Calculated properties

tetragonal InGaAl2N4 [I-42m, no. 121] by DFT (PBE) -> mean atomic volume 12.1 Å^3/atom
hexagonal Ru2P3 [P6_3/mmc, no. 194] by DFT (PBEsol) -> density 6.616 g/cm³, average nearest-neighbor distance ⟨dNN⟩ 2.352 Å, unit-cell parameter a 3.652 Å, lattice parameter c 12.82 Å, average distance from the P site to the atoms in its nearest-neighbour shell 2.414 Å